PET-OMat-S (machine-learned potential) gives wurtzite GaP [P63mc] (+2% biaxial strain in the (0001) plane) an energy relative to the unstrained cell of 9.596 meV/atom and a mean in-plane stress, positive in tension of 3.481 GPa.